At the DFT (PBEsol) level, ErZrCo2 (Fm-3m) shows an energy relative to the P4/mmm structure of 54.31 meV/atom, a Poisson's ratio (Hill average) of 0.325, a longitudinal speed of sound in a polycrystal of 4.370 km/s, a transverse speed of sound in a polycrystal of 2.225 km/s and an elastic Debye temperature of 293.4 K.
At the DFT (PBEsol) level, Y2Ru3RhB4C2 (C222) shows a computed band gap of 0.0 eV.